| formula | symmetry | system | functional | remark | result |
|---|---|---|---|---|---|
| PtSe₂Te₂Zr | P3̄m1 | neutral Te self-interstitial, 24-atom simulation cell | rVV10 | - | density of states N(E) averaged over approximately E_F ± 0.4 eV 0.434 states/eV per atom |
| Y₂InSn₂ intermetallic | P4/mbm | (100) surface, film 7.7 angstroms in thickness | HISS | - | electron work function 3.5 eV |
| VMoPt₄Si₆ (vanadium molybdenum platinum silicide) | Pm | neutral Pt monovacancy (site 1 of 4), relative to the pure elements, supercell of 24 atoms | HSE06 | doubtful: it includes the strain energy of another functional's geometry | ΔE_f 3.1 eV |
| Ti₃GaN (titanium gallium nitride) | P4/mbm | - | PET-OMat-S (machine-learned potential) | without LO-TO splitting | top zone-centre optical mode 627 cm⁻¹ |
| Fe₅PtPd₃Ni intermetallic | P4mm | - | EAM (force field) | - | C44 91.39 GPa; VRH Poisson's ratio 0.359; longitudinal acoustic velocity (polycrystalline average) 4.716 km s⁻¹; v_t (polycrystal) 2.211 km s⁻¹; Θ_D (elastic) 316.5 K |
| CdS₂Se₂Zn₃ | P4̄m2 | - | DD-r2SCANH | - | calculated widest gap in the density of states around E_F 2.844 eV; calculated HOMO-LUMO gap 2.844 eV |
| Rh₆CoCuGa₈ intermetallic | I4/mmm | - | PBEsol+DMFT | - | largest screened d-shell local moment in the paramagnetic phase 0.480 μB; instantaneous d-shell moment (maximum over sites) 1.423 μB; mass enhancement m*/m 1.363 |
| Hf₂SSe₇Ta₂ | P3m1 | neutral Se monovacancy (site 4 of 7), 36-atom simulation cell | r2SCAN | doubtful: the cell's symmetry or starting geometry may have kept it from a lower structure | density of states N(E) averaged over approximately E_F ± 0.4 eV 0.484 states/eV per atom |
| FrLiMgTe2 | I-4m2 | (100) surface, 13.9 Å film | HISS | - | electron affinity χ 2.6 eV |
| CoCuAl₂ intermetallic | Fm3̄m | (110) surface, film 6.1 angstroms in thickness | SevenNet-0 (machine-learned potential) | - | surface energy σ 1.2 J/m2 |
| MnFe₃Ni₂ intermetallic | P4mm | (110) surface, film 4.0 angstroms in thickness | r2SCAN | doubtful: this method may have relaxed the cell to another structure than the given one | electron work function 4.4 eV |
| HfZr5C5 | P-1 | neutral C vacancy (site 2 of 3), 33-atom cell, from the pure elements | PBEsol | - | ΔE_f 1.3 eV |
| Ir5Rh4 | Immm | - | PBEsol | - | volume per atom 14 Å³ per atom |
| BN₄Zr₅ | I4/m | neutral Zr monovacancy (next to 1 B and 5 N), 30-atom simulation cell | PBEsol | - | density of states N(E) averaged over approximately E_F ± 0.4 eV 0.235 states/eV per atom |
| BrCl₅Rb₂Ru(100) | I4mm | film 10.6 angstroms in thickness | WC | - | electron work function 5.6 eV |
| Sr2GeO4 | P21/m | - | SevenNet-l3i5 (machine-learned potential) | - | enthalpy of formation -2.5 eV/atom |
| Ti₃Co₂Al₃ intermetallic | P6̄2m | neutral Ti on the Co site, 24-atom simulation cell | WC | - | density of states N(E) averaged over approximately E_F ± 0.4 eV 0.800 states/eV per atom |
| B₆Ba₂O₁₂Pb | R3̄ | neutral B monovacancy, relative to the pure elements, supercell of 42 atoms | SevenNet-l3i5 (machine-learned potential) | - | ΔE_f 8.8 eV |
| Zr4BTe4 | C2/m | P substituting for Te (4-fold site), 1 in 12 | r2SCAN | - | density of states N(E) averaged over approximately E_F ± 0.4 eV 0.357 states/eV per atom |
| WTiMo2Se7S | P1 | close pair | HSE06+D3(BJ) | - | density of states N(E) averaged over approximately E_F ± 0.4 eV 0.201 states/eV per atom |
| Pd₆Ag₂B (palladium silver boride) | Fm3̄m | (111) surface, film 18.5 angstroms in thickness | MGGAC | doubtful | density of states N(E) averaged over approximately E_F ± 0.2 eV 0.386 states/eV per atom |
| CuSn₂ intermetallic | Fm3̄m | Ga substitutional on Sn, on 1 of 16 sublattice sites | PBEsol | doubtful | density of states N(E) averaged over approximately E_F ± 0.4 eV 0.469 states/eV per atom |
| Ba₃CaSn₂O₉ (barium calcium tin oxide) | P3̄m1 | neutral Ba monovacancy (site 2 of 2), relative to the pure elements, supercell of 30 atoms | PBEsol | - | ΔE_f 9.5 eV |
| L12-ordered Au₃Cu | - | vanadium substitutional on Au, on 1 of 24 sublattice sites | PBEsol | - | substitutional energy 0.4 eV |
| Nb₂Ir₂GaSb (niobium iridium gallium antimonide) | I4̄2d | - | HSE06 | doubtful | electron band mass 0.28 m_0 |
| Nb₈Co intermetallic | I4/mmm | (100) surface, film 19.2 angstroms in thickness | HSE06 | - | density of states N(E) averaged over approximately E_F ± 0.2 eV 0.723 states/eV per atom |
| Y₉ZrIn₆ intermetallic | P1 | well-separated dopants | HSE06 | doubtful: it includes the strain energy of another functional's geometry | defect–defect interaction energy (negative if attractive) 0.655 eV |
| Rb₂LiAlH₆ (rubidium lithium aluminum hydride) | Fm3̄m | (110) surface, film 11.3 angstroms in thickness | r2SCAN+D4+SOC | - | electron affinity χ 1.7 eV |
| ScTi₂N₂ (scandium titanium nitride) | Immm | (100) surface, film 9.3 angstroms in thickness | vdW-DF2 | doubtful: it includes the strain energy of another functional's geometry | surface energy σ 2.2 J/m2 |
| TaCrAlC | P-6m2 | - | r2SCAN+rVV10 | - | net magnetization 0.5 μB per atom |
| kesterite-type Cu₂GeS₄Zn | - | Au substitutional on Zn, on 1 of 4 sublattice sites | r2SCAN | - | lattice constant a 5.304 Å; cell parameter along the c axis 10.64 Å; average nearest-neighbor distance at the 4-coordinate dopant site 2.444 Å; volume change per atom 0.942 % |
| La₂RuNi₃ intermetallic | R3̄m | Zr substitutional on La, on 1 of 8 sublattice sites | HSE06 | - | substitutional energy -0.1 eV |